Calculated properties

Al5PBi2Sb2 in #44 by r2SCANh -> calculated band gap 1.3 eV
Pt3Au2Cu in P-3m1, -1.5% uniaxial strain along [1-100] by DFT-LDA -> density of states within about 0.2 eV of the Fermi level 0.543 states/eV per atom